| Compound | Space group | Theory | ΔEf [eV atom⁻¹] | measured |
|---|---|---|---|---|
| ErLi₃Nd₂S₄Se₂ | P-3m1, No. 164 | r2SCAN | -2.01 | - |
| IrOsSi₂Ta₂ | Pmn2₁, No. 31 | PBE | -0.68 | - |
| GeNa₂Se₃ | Cmc2₁, No. 36 | r²SCAN+rVV10 | -0.84 | - |
| CuS₄Ta₂ | Pmc2₁, No. 26 | r²SCAN+rVV10 | -1.10 | - |
| Sr4Fe2Ti2O11 | Cmmm | r²SCAN+U | -2.94 | - |
| B₃Ni₃Rh₃Sc | P6₃mc, No. 186 | r2SCAN | -0.48 | - |
| CuFe₄Na₃O₈ | P1, No. 1 | r2SCAN | -1.63 | - |
| ε-titanium monoxide | - | r2SCAN | -2.80 | TiO (cubic, Fm-3m): formation enthalpy = -519 kJ/mol (298 K) |